Simulation summary

K$_2$PdS$_2$ in #71, Sb$_{\mathrm{Pd}}$, site fraction 1/7; DD-RSH-CAM; calculated largest E$_g$ near the Fermi energy 1.791 eV; calculated highest occupied to lowest unoccupied eigenvalue gap 1.791 eV; net spin magnetisation per cell 1 μ_B; maximum spin magnetic moment on a single atom 0.247 μ_B
PtSe$_6$SnV in #8, freestanding sheet, 1-layer; rVV10 (remark: doubtful); E$_{vac}$ − E$_{CBM}$ 5.1 eV
InSn$_2$Te$_3$ in #164, (11$\bar{2}$0) surface, d$_{slab}$ = 4.4 Å; r2SCAN+SOC; calculated band-gap energy 0.0 eV
cubic Ni$_2$SnU; HSEsol (remark: doubtful: a missing or small moment may come from starting with too little spin, or none); N(E) within ~0.4 eV of E$_F$ 0.465 states/eV per atom
Cd$_2$RaSb$_2$ in #164, (11$\bar{2}$0) surface, d$_{slab}$ = 12.0 Å; HISS+SOC (remark: doubtful: it includes the strain energy of another functional's geometry); surface energy γ 0.4 J/m²
Cd4Al15GeAs16S4 in R3m; r2SCAN+D3(BJ) (remark: doubtful: the moment doesn't fit the electron count, so bands are partly filled on this k-mesh); calculated largest E$_g$ near the Fermi energy 0.968 eV; calculated highest occupied to lowest unoccupied eigenvalue gap 0.000 eV
Ba$_2$Cd in #139, (110) surface, d$_{slab}$ = 14.8 Å; PBEsol+SOC; surface energy γ 0.4 J/m²
BeLa3CrS7 in P63, neutral S vacancy (site 2 of 3), 24-atom cell; hybrid DFT (HSE06) (remark: not the ground state); displacement d$_{max}$ of the most displaced host atom 0.289 Å
Ga$_3$InP$_3$Sb in #156; DFT (PBEsol); c$_{44}$ 30.59 GPa; Poisson's ratio (Voigt–Reuss–Hill average) 0.273; empirically estimated Vickers hardness 5.413 GPa; polycrystalline longitudinal sound velocity 4.905 km s⁻¹; shear sound speed (polycrystalline) 2.741 km s⁻¹; Debye temperature (elastic) 317.5 K
La$_3$NiPt$_2$Sn$_3$ in #189; r2SCAN+rVV10; formation energy per atom -1.0 eV/atom
Y6CoNiTe2 in Pm; DFT (r2SCAN); N(E) within ~0.4 eV of E$_F$ 0.815 states/eV per atom; mixing energy relative to Y$_3$CoTe and Y$_3$NiTe in the P21/m structure 2.905 meV per atom
Hf$_2$NNiZn in #129, (100) surface, d$_{slab}$ = 6.8 Å; DFT (r2SCAN); E$_{vac}$ − E$_F$ 3.8 eV
FH$_4$K$_5$ in #71; hybrid DFT (HSE06); calculated largest E$_g$ near the Fermi energy 4.699 eV; calculated highest occupied to lowest unoccupied eigenvalue gap 4.699 eV
RbAu3Si in R3, As substituting for Si, 1 in 7; BLYP+D3 (remark: doubtful: it includes the strain energy of another functional's geometry); ΔE$_{sub}$ 0.5 eV
AsRhSc in #62, (001) surface, d$_{slab}$ = 7.5 Å; DFT (PBEsol); N(E) within ~0.2 eV of E$_F$ 0.712 states/eV per atom
BIr$_6$Sc$_2$ in #225, (111) surface, d$_{slab}$ = 4.6 Å; HSE12s; N(E) within ~0.2 eV of E$_F$ 0.632 states/eV per atom